DFT results

When Zn (space group C2/m) is calculated with DFT (r2SCAN), the Fermi-level DOS projected onto Zn 3d orbitals (per eV per Zn atom) is 0.005.